With transition-state theory on RPBE with PBEsol's prefactor, we obtain for an Cu self-adatom at a close-packed step on Cu(100), Ru impurities filling alternate edge positions (remark: the same calculation in r2SCAN+rVV10 missed its lab check on barriers; the added element's arrangement is assumed) a Γ_hop per path on the terrace at 25 °C of 8000 s⁻¹, a Γ_hop per path on the terrace at 100 °C of 440000 s⁻¹, a Γ_hop per path on the terrace at 250 °C of 4.3e+07 s⁻¹ and a Γ_hop per path on the terrace at 400 °C of 5.4e+08 s⁻¹.

Calculations on a single nickel adatom at an A-type step, with its square microfacet, on Co(0001) with transition-state theory on r2SCAN+rVV10 with RPBE's prefactor (remark: this method missed its lab check on barriers) yield a Γ_hop per path on the terrace at 25 °C of 8.8e+10 s⁻¹.

Calculations on an Mo self-adatom at a close-packed step on Mo(110), Al impurities filling alternate edge positions with transition-state theory on RPBE with r2SCAN+rVV10's prefactor (remark: the same calculation in r2SCAN+rVV10 missed its lab check on barriers; the adatom is metastable, as it's lower once it enters or rearranges the surface; the added element's arrangement is assumed) yield a Γ_hop per path on the terrace at 25 °C of 310 s⁻¹, a Γ_hop per path on the terrace at 100 °C of 29000 s⁻¹, a Γ_hop per path on the terrace at 250 °C of 5.1e+06 s⁻¹ and a Γ_hop per path on the terrace at 400 °C of 8.9e+07 s⁻¹.

Calculations on a single Ru adatom at a close-packed step of W(110) with transition-state theory on PBEsol with r2SCAN+rVV10's prefactor (remark: the same calculation in r2SCAN+rVV10 missed its lab check on barriers) yield a Γ_hop per path on the terrace at 25 °C of 0.00014 s⁻¹, a Γ_hop per path on the terrace at 100 °C of 0.24 s⁻¹, a Γ_hop per path on the terrace at 250 °C of 1200 s⁻¹ and a Γ_hop per path on the terrace at 400 °C of 130000 s⁻¹.

With transition-state theory on r2SCAN+rVV10, we obtain for an isolated Ir adatom at an Mg-alloyed A-type step edge on Ir(111) (Mg in alternate edge sites) (remark: this method missed its lab check on barriers; the adatom is metastable, as it's lower once it enters or rearranges the surface; the added element's arrangement is assumed) a Γ_hop per path on the terrace at 25 °C of 31000 s⁻¹, a Γ_hop per path on the terrace at 100 °C of 1.2e+06 s⁻¹, a Γ_hop per path on the terrace at 250 °C of 7.9e+07 s⁻¹ and a Γ_hop per path on the terrace at 400 °C of 8.1e+08 s⁻¹.

With transition-state theory on r2SCAN+rVV10 with PBEsol's prefactor, we obtain for Rh/Rh(111), single adatom at a B-type step with alternating Rh and Cu edge atoms (remark: this method missed its lab check on barriers; the adatom is metastable, as it's lower once it enters or rearranges the surface; the slab's magnetism may be an artefact; the added element's arrangement is assumed) a Γ_hop per path on the terrace at 25 °C of 3.2e+08 s⁻¹, a Γ_hop per path on the terrace at 100 °C of 1.9e+09 s⁻¹, a Γ_hop per path on the terrace at 250 °C of 1.4e+10 s⁻¹ and a Γ_hop per path on the terrace at 400 °C of 4.4e+10 s⁻¹.

With transition-state theory on r2SCAN+rVV10 with PBEsol's prefactor, we obtain for a single Ru adatom at an A step (with a square microfacet), with Sb in every third site of its edge, of Ru(0001) (remark: this method missed its lab check on barriers; the adatom is metastable, as it's lower once it enters or rearranges the surface; the program warned about an electronic state; functionals disagree on its spin; the slab's magnetism may be an artefact; the added element's arrangement is assumed) a Γ_hop per path on the terrace at 25 °C of 42000 s⁻¹, a Γ_hop per path on the terrace at 100 °C of 1.6e+06 s⁻¹, a Γ_hop per path on the terrace at 250 °C of 1e+08 s⁻¹ and a Γ_hop per path on the terrace at 400 °C of 1e+09 s⁻¹.

Calculations on an isolated palladium adatom at an A step on Pd(111) with transition-state theory on r2SCAN+rVV10 with PBEsol's prefactor (remark: this method missed its lab check on barriers; the slab's magnetism may be an artefact; only a scale, as the barrier is under 3 kT) yield a Γ_hop per path on the terrace at 250 °C of 1e+11 s⁻¹ and a Γ_hop per path on the terrace at 400 °C of 2e+11 s⁻¹.